ScTi₂N₃ in P3̄m1 (spin-orbit: if heavy) was studied in DFT (r2SCAN), where its r2SCAN logarithmically averaged phonon energy ħω_log, with the spin-orbit coupling correction if any equals 34.3 meV, its r2SCAN London penetration depth λL in the clean limit, including any SOC correction equals 48 nm, its r2SCAN superconducting coherence length in the clean limit, including any spin-orbit correction equals 101 nm, its relative spread of the superconducting gap over the Fermi surface (r2SCAN, with any SOC correction) equals 40 % and its product λ⟨ω²⟩ of EPC constant and mean square phonon frequency in r2SCAN, with any SOC correction equals 1081 meV².